With BEEF-vdW on rev-vdW-DF2 geometries, we obtain for an ordered monolayer of the thiol C10H5F17S (R-SH → RS* + ½ H2, R = 1H,1H,2H,2H-perfluorodecyl) on bare Cu(111) (3.04 molecules per nm², 1 per cell) (remark: not checked against measurements; without the metal adatoms that real thiolates bind) a reaction energy per molecule (from the uncoated surface and the gas, negative if favourable) of -1.64 eV.

With optB88-vdW on rev-vdW-DF2 geometries, we obtain for an ordered monolayer of the phosphonic acid C4H11O3P (R-PO(OH)2 → RPO3H* + H*, R = butyl, H* on a surface anion) on pristine anatase TiO₂(101) (3.45 × 10¹⁴ molecules/cm², 2 per cell) (remark: not checked against measurements) a reaction energy per molecule (from the uncoated surface and the gas, negative if favourable) of -2.70 eV.

With r²SCAN+rVV10 on rev-vdW-DF2 geometries, we obtain for an ordered monolayer of the phosphonic acid C4H11O3P (R-PO(OH)2 → RPO3H* + ½ H2, R = butyl) on bare W(110) (3.54 molecules per nm², 1 per cell) (remark: not checked against measurements) a reaction energy per molecule (from the uncoated surface and the gas, negative if favourable) of -3.15 eV and a work function of the uncoated surface of 5.02 eV.

With optB88-vdW on rev-vdW-DF2 geometries, we obtain for an ordered monolayer of the phosphonic acid C4H11O3P (R-PO(OH)2 → RPO3H* + H*, R = butyl, H* on a surface anion) on clean monoclinic HfO₂(001) (2.53 × 10¹⁴ molecules/cm², 2 per cell) (remark: not checked against measurements; protons moved, so the layer isn't quite the equation's product; includes a rearrangement of the surface) a reaction energy per molecule (from the uncoated surface and the gas, negative if favourable) of -4.21 eV.